| crystal | space group | case | method | remark | ionization energy [eV] | experiment |
|---|---|---|---|---|---|---|
| triclinic zinc molybdate(01-1) surface | - | top layer O, then 2 O, from the bulk band edges | HSE06 | - | 8.41 | - |
| Fe2S2Tl(041) surface | #63 | top layer Tl, then S, from the bulk band edges | r2SCAN | - | 3.62 | - |
| aluminum niobate (AlNbO4) | #13 | (111) facet, top layer O, then O and O, from the bulk band edges | HSE06 | - | 8.43 | - |
| Ba4Hf3S10(001) surface | #139 | top layer S, then Ba, from the bulk band edges | HSE06 | - | 4.72 | - |
| germanium dioxide (GeO2) | #33 | (100) facet, top layer O, then Ge, O and O, from the bulk band edges | HSE06 | - | 9.30 | - |
| manganese(III) hydrogen pyrophosphate (MnHP2O7) | #14 | (001) facet, top layer Mn, then HO4, from the bulk band edges | HSE06 | - | 9.02 | - |
| Al2SiO5 | Pnnm | (101) surface, ending in O over O and AlSi, from the bulk band edges | HSE06 | - | 8.91 | - |
| cesium magnesium bromide (CsMgBr3) | #194 | (10-10) facet, top layer CsBr, then 2 Br, from the bulk band edges | HSE06 | - | 6.46 | - |
| fluorite zirconia(331) surface | - | top layer O, then Zr, from the bulk band edges | HSE06 | - | 6.85 | - |
| AgBrH3N(001) surface | #11 | top layer H, then 2 H, from the bulk band edges | r2SCAN+rVV10 | - | 5.04 | - |
| KF·2H2O(100) surface | #26 | top layer 0.5 F (out of FH2O), then H, from the bulk band edges | HSE06 | - | 8.26 | - |
| B6Co4O13(110) surface | #217 | top layer half a layer of B, then 2 O, from the bulk band edges | HSE06 | - | 7.83 | - |
| LuWO4 | P2/c | (11-1) surface, ending in O over 2 O, from the bulk band edges | r2SCAN+U | - | 5.12 | - |
| chalcopyrite BeGeN2(101) surface | - | top layer half a layer of N, then Be, from the bulk band edges | HSE06 | - | 7.34 | - |
| Ag2Al2STe3(11-1) surface | #5 | top layer Ag, then Te, from the bulk band edges | r2SCAN+rVV10 | - | 5.63 | - |
| indium tellurate (In2TeO6) | #150 | (11-20) facet, top layer 2 In, then 2 O, from the bulk band edges | r2SCAN | - | 7.41 | - |
| rhombohedral lanthanum aluminate(10-11) surface | #167 | top layer half a layer of LaO, then O, from the bulk band edges | HSE06 | - | 6.85 | - |
| CdMgP4Si2(110) surface | #82 | top layer P, then MgSi, from the bulk band edges | HSE06 | - | 5.83 | - |
| La4N2Se3 | C2/c | (100) surface, ending in half a plane of Se over Se and La, from the bulk band edges | r2SCAN+rVV10 | - | 5.73 | - |
| Bi12SiO20 | I23 | (100) surface, ending in 2 O over 4 Bi, from the bulk band edges | HSE06 | - | 6.02 | - |
| DyMn2O5(010) surface | #55 | top layer Dy, then 2 O, from the bulk band edges | r2SCAN+U | 4f levels left out | 4.56 | - |
| BaF4Fe(100) surface | #36 | top layer half a layer of BaF4Fe, then BaF4Fe, from the bulk band edges | r2SCAN+U | - | 3.89 | - |
| cubic PbTiO3 | Pm-3m | (210) surface, ending in half a plane of PbO over TiO2, from the bulk band edges | r2SCAN | - | 5.50 | PbTiO3 (P4mm): ionisation energy 6.9 eV (valence band maximum relative to vacuum) |
| KCN | Pmmn | (100) surface, ending in half a plane of KCN over KCN, from the bulk band edges | HSE06 | - | 7.07 | - |